| Crystal | System | Method | Remark | Result |
|---|---|---|---|---|
| Ru(0001)-(1×1)-H with H in all fcc hollows | C atom (bonded to 2 H and 2 C; one of 2 alike) of intact adsorbed 3-hexyne, areal coverage of 0.99 per square nanometer | r2SCAN+rVV10 | at best metastable, as a reacted form is lower; a bond of the surface opens | bond length C-H 1.09 Å; shortest bond length C-C 1.51 Å; longest bond length C-C 1.53 Å; height above the adsorbate-free surface's top heavy atom 3.0 Å |
| amorphous Al2O3 surface at a coverage of 7.2 OH per nm² | C atom (bonded to 3 H and Si; one of 3 alike) of intact adsorbed SiMe3(NMe2), areal coverage of 0.90 per square nanometer | r2SCAN+rVV10 | one small patch, and a learned potential made the glass; the surface is metastable, as it has a lower form | bond length C-H 1.09 Å; bond length C-Si 1.86 Å; height above the adsorbate-free surface's top heavy atom 1.9 Å |
| hydroxylated monoclinic HfO2(-111) surface (2.3 terminal OH/nm², 2.3 bridging OH/nm²) | C atom (bonded to 2 H and 2 C; one of 2 alike) of intact adsorbed trimethyl(pyrrolidino)silane, areal coverage of 0.76 per square nanometer | r2SCAN+rVV10 | - | bond length C-H 1.09 Å; bond length C-C 1.53 Å; height above the adsorbate-free surface's top heavy atom 1.8 Å |
| α-cristobalite SiO2(101) with 2.4 OSiMe3 and 2.4 OH per nm² | C atom (in a molecule with no bond to the surface; bonded to 3 H and C; 3.3 Å above the adsorbate-free surface's top heavy atom) of intact adsorbed acetylacetone (enol), coverage 0.61 per nm² | r2SCAN+rVV10 | one of several forms of this termination; at best metastable, as a reacted form is lower | bond length C-H 1.09 Å; bond length C-C 1.48 Å |
| bare Si(100) in the p(2×2) buckled-dimer reconstruction | C atom (bonded to 2 H, N and C; one of 2 alike) of intact adsorbed HNEt2, areal coverage of 0.85 per square nanometer | r2SCAN+rVV10 | - | bond length C-H 1.09 Å; bond length C-N 1.50 Å; bond length C-C 1.51 Å; height above the adsorbate-free surface's top heavy atom 1.4 Å |
| clean CoSi2(111) surface with Si–Co–Si trilayer termination | C atom (bonded to 3 H and N; one of 8 alike) of intact adsorbed Ti(NMe2)4, areal coverage of 0.91 per square nanometer | r2SCAN+rVV10 | - | bond length C-H 1.09 Å; bond length C-N 1.48 Å; height above the adsorbate-free surface's top heavy atom 2.5 Å |
| clean (001)-oriented C54 TiSi2 surface | C atom (in C5H5Co; bonded to H, 2 C and Co; one of 5 alike) of reacted CoCp(CO)2 (split into C5H5Co (on Si and Ti), CO (on Ti) and CO (on Si and Ti)), areal coverage of 0.64 per square nanometer | r2SCAN+rVV10 | the thin slab distorts; the surface is metastable, as it has a lower form; other products may be lower | bond length C-H 1.08 Å; shortest bond length C-C 1.42 Å; longest bond length C-C 1.43 Å; bond length C-Co 2.08 Å; height above the adsorbate-free surface's top heavy atom 3.1 Å |